Co1 Ga3 Pr1 (I4mm, no. 107) by LDA -> calculated density 7.80 g cm⁻³, DOS at the Fermi level 0.78 per eV per atom
B2 C1 Ni2 Yb1 (I4/mmm, no. 139) by r²SCAN -> calculated density 8.50 g cm⁻³, formation energy with respect to competing phases -45 meV/atom, crystal binding energy relative to isolated atoms 5.73 eV per atom, DOS at the Fermi level 0.45 per eV per atom
Al6 C3 N2 (R3̄m, no. 166) by r²SCAN -> calculated density 3.04 g cm⁻³, formation energy with respect to competing phases 101 meV/atom, crystal binding energy relative to isolated atoms 5.54 eV per atom, DOS at the Fermi level 0.05 per eV per atom [expt.: density 3.04 g/cm³]
BaLa2Cu6 (P6/mmm) by r²SCAN -> calculated density 6.77 g cm⁻³, crystal binding energy relative to isolated atoms 3.79 eV per atom, DOS at the Fermi level 0.584 per eV per atom
N4 Ti3 (C2/c, no. 15) by r²SCAN -> calculated density 4.48 g cm⁻³, crystal binding energy relative to isolated atoms 6.36 eV per atom
zinc-blende MgSe (F-43m) by r²SCAN+rVV10 -> calculated density 3.29 g cm⁻³, formation energy with respect to competing phases 24 meV/atom, crystal binding energy relative to isolated atoms 3.71 eV per atom [expt.: MgSe (phase not stated): cohesive energy 662 kJ/mol (heats of formation); MgSe (rock salt, Fm-3m): density 4.21 g/cm³]
Ga1 Gd1 Ge1 (P6̄m2, no. 187) by r²SCAN -> calculated density 7.94 g cm⁻³, formation energy with respect to competing phases 37 meV/atom, crystal binding energy relative to isolated atoms 4.27 eV per atom, DOS at the Fermi level 0.24 per eV per atom
Be1 F6 Pb1 (P2₁/c, no. 14) by r²SCAN -> calculated density 4.53 g cm⁻³, formation energy with respect to competing phases 67 meV/atom, crystal binding energy relative to isolated atoms 4.02 eV per atom
Ba3 Pd2 Tl1 (P3̄m1, no. 164) by r²SCAN -> calculated density 7.22 g cm⁻³, formation energy with respect to competing phases 147 meV/atom, crystal binding energy relative to isolated atoms 3.16 eV per atom, DOS at the Fermi level 0.89 per eV per atom
Ba3P4 (Fdd2) by r²SCAN+rVV10 -> calculated density 4.26 g cm⁻³, formation energy with respect to competing phases -36 meV/atom, crystal binding energy relative to isolated atoms 4.17 eV per atom
D023 HfAl₃ by r²SCAN -> calculated density 6.39 g cm⁻³, formation energy with respect to competing phases -55 meV/atom, crystal binding energy relative to isolated atoms 4.72 eV per atom, DOS at the Fermi level 0.27 per eV per atom [expt.: density 6.31 g/cm³ (X-ray)]
Al1 O4 Sb1 (I4₁md, no. 109) by r²SCAN -> calculated density 5.76 g cm⁻³, crystal binding energy relative to isolated atoms 5.23 eV per atom
cryolite-type Na₃YCl₆ by r²SCAN+rVV10 -> calculated density 2.53 g cm⁻³, formation energy with respect to competing phases 5 meV/atom, crystal binding energy relative to isolated atoms 3.93 eV per atom
Bi3 Cl4 O4 Y1 (Pmm2, no. 25) by r²SCAN+D4 -> calculated density 6.91 g cm⁻³, formation energy with respect to competing phases 2 meV/atom
O8 P2 Sn1 Th1 (P1̄, no. 2) by r²SCAN -> calculated density 5.79 g cm⁻³, formation energy with respect to competing phases 5 meV/atom, crystal binding energy relative to isolated atoms 5.97 eV per atom
Mo6 S8 Sb1 (R3̄, no. 148) by r²SCAN -> calculated density 5.71 g cm⁻³, crystal binding energy relative to isolated atoms 4.70 eV per atom, DOS at the Fermi level 0.456 per eV per atom
Al4 Co1 Tc1 (Cmmm, no. 65) by r²SCAN -> calculated density 5.47 g cm⁻³, crystal binding energy relative to isolated atoms 4.68 eV per atom, DOS at the Fermi level 0.055 per eV per atom
Nb1 Ta1 (P4/mmm, no. 123) by PBE -> calculated density 12.26 g cm⁻³, formation energy with respect to competing phases 159 meV/atom, crystal binding energy relative to isolated atoms 7.40 eV per atom, DOS at the Fermi level 1.23 per eV per atom
Al2GeS4 (I4) by r²SCAN+rVV10 -> calculated density 2.80 g cm⁻³, formation energy with respect to competing phases 108 meV/atom, crystal binding energy relative to isolated atoms 4.29 eV per atom
ErV2Ga4 (I4/mmm) by r²SCAN -> calculated density 8.17 g cm⁻³, formation energy with respect to competing phases 9 meV/atom, DOS at the Fermi level 0.47 per eV per atom
F6 Na1 Sb1 (R3̄, no. 148) by r²SCAN -> calculated density 3.54 g cm⁻³, formation energy with respect to competing phases -193 meV/atom, crystal binding energy relative to isolated atoms 3.84 eV per atom
Cd1 Cl6 Sn2 (R3̄m, no. 166) by r²SCAN+rVV10 -> calculated density 3.74 g cm⁻³, formation energy with respect to competing phases 88 meV/atom, crystal binding energy relative to isolated atoms 2.99 eV per atom
Sc3NiGa (C2/m) by r²SCAN -> calculated density 4.51 g cm⁻³, crystal binding energy relative to isolated atoms 4.40 eV per atom, DOS at the Fermi level 0.72 per eV per atom
Ag1 Ba1 Sb1 (P6₃/mmc, no. 194) by r²SCAN+rVV10 -> calculated density 6.52 g cm⁻³, formation energy with respect to competing phases -107 meV/atom, crystal binding energy relative to isolated atoms 3.66 eV per atom